First-principles data

With DFT (LDA), we obtain for the (110) face of NiCu₃ in #123 (3.5 Å film) a work function of 5.21 eV.

With DFT-PBEsol, we obtain for the (110) face of TiPt₂Al in #123 (8.0 Å film) a work function of 4.63 eV.

Calculations on neutral Ti_Zr (site 2 of 2) in a sheet of Zr₂TiPdTe₈ (36-atom cell) with DFT-PBEsol yield a work function of 4.69 eV.

With DFT-HSE06, we obtain for the (110) surface of RhPdNiAl in F-43m (4.2 Å film) (remark: doubtful) a work function of 4.58 eV.

With DFT (LDA), we obtain for the (100) face of ScAlGe in #12 (16.4 Å film) a work function of 3.60 eV.

Calculations on an isolated sheet of KOsOBr₄ in #12 (1 layer) with HSE06+D3(BJ) (remark: doubtful) yield a work function of 6.73 eV.

With DFT-HSE06, we obtain for the (110) face of RhInBi in #216 (16.0 Å film) a work function of 4.38 eV.

With optB88-vdW, we obtain for the (010) face of TaRh₂ in #65 (17.9 Å film) a work function of 4.57 eV.